a-InGaZnO4, 13 O atoms (those within 4 Å of the defect) at an O vacancy holding one H (charge -1; as H on metal; the missing O was bonded to 1 In and 3 Zn; nearest metals Zn at 1.7 Å, Zn at 1.9 Å, Zn at 2.6 Å, In at 3.1 Å and Ga at 3.3 Å) by r²SCAN (remark: not checked against measurements; a learned potential made the glass; metals trap two of the electrons, and in HSE06 such forms are almost never as stable as charge +1; without the cell's charged background, about 0.2 eV higher per unit of positive charge) -> average initial-state O 1s core-level binding energy shift relative to the same atoms in the defect-free structure 0.04 eV